Crystal, Symmetry, System, Functional, Electron work function [eV]
B4 Be1 C2 N2(001) surface, Pnma, -, r2SCAN, 4.79
PdTiO4, Cmmm, (100) surface, r2SCAN, 7.11
Pd3Sn2S2, R-3m, (01-15) surface, r²SCAN+rVV10, 4.78
N2 Re1 Zr1(010) surface, Pnma, -, PBEsol, 3.71
N2 W1 Zn1(11-20) surface, P3m1, -, r2SCAN, 4.26
Mg1 Si1(012) surface, P21/m, -, r2SCAN, 4.20
full-Heusler Pd2TiSn(110) surface, -, -, PBEsol, 4.46
LiBC (lithium borocarbide), P-6m2, (0001) surface plane, r2SCAN, 1.86
Si4 W3(110) surface, I4/mmm, -, r2SCAN, 4.42
Hf1 Mg1 N4 Ta2(011) surface, Pmma, -, r2SCAN, 3.46
Fe6CoPt, Pm-3, (321) surface, r2SCAN, 4.21
S2 Sc1 Zr1(10-11) surface, P63/mmc, -, r²SCAN+rVV10, 3.89
C3 Ca2 Mn2(20-1) surface, C2/m, -, r2SCAN, 2.18
Fe1 Ni1(001) surface, Pmma, -, r2SCAN, 4.60
Ti2BC, P-3m1, (0001) surface, r2SCAN, 4.68
Be1 Pd1(201) surface, P213, -, r2SCAN, 4.68
hexagonal Fe3Ge(10-10) surface, -, -, r2SCAN, 4.65
Co1 Ga1 Mn2(101) surface, P4/mmm, -, r2SCAN, 4.22
Co5 Ge5 Li1 Mo4(110) surface, I-4, no spin, r²SCAN+rVV10, 4.30
Fe2 Ge2 Th1(103) surface, I4/mmm, -, r2SCAN, 3.90
B4 Sc1 Ta1(102) surface, Immm, -, r2SCAN, 4.14
Rh1 W1(001) surface, Pmma, -, r2SCAN, 4.89
Fe4 N4 Na1(100) surface, I4/m, -, r2SCAN, 4.73
As1 In1 Sn2(110) surface, Pmmn, -, r²SCAN+rVV10, 4.27